Simulation summary

compound & symmetry & system & theory & result \\
\hline
Ruddlesden–Popper K2O7SrTa2 & - & - & the study of doping limits (r²SCAN, against HSE06's band edges) & p-type doping limit above the valence-band top 1.34 eV \\
monoclinic Al7N8Sc & Cm, no. 8 & (021) slab & r²SCAN+rVV10 & surface energy 2.3 J/m² \\
monoclinic Mg2O7Ta2 & P2_1/c, no. 14 & - & r²SCAN & net magnetic moment 0.0 μB per atom \\
triclinic Hf14O32WZr & P1, no. 1 & - & HSE & calculated band gap 2.7 eV \\